## gaseous Co(EtCp)2
PBE0-D3(BJ)//ωB97X-D3(BJ) results
energy of the quartet relative to the doublet: 17.1 kJ/mol

## gaseous Co(C2H5)Cl2I
r2SCAN-D4//ωB97X-D3(BJ) results
remark: spin-contaminated; a ground state's spin is unsure
energy of the quartet relative to the doublet: -47.5 kJ/mol

## gaseous Rh(NH2)3F3
ωB97M-V//ωB97X-D3(BJ) results
remark: spin-contaminated
energy of the quartet relative to the doublet: 10.3 kJ/mol